Crystal	Symmetry	Case	Theory	Formation energy [eV/atom]
PbHg3Cd8S12	P1, No. 1	-	HSEsol	-0.58
fcc Hf	-	NSP calculation	r2SCAN	0.09
IrCdIn	Pmmm, No. 47	-	r2SCAN	-0.20
Y2Si3	P-1, No. 2	-	PBEsol	-0.76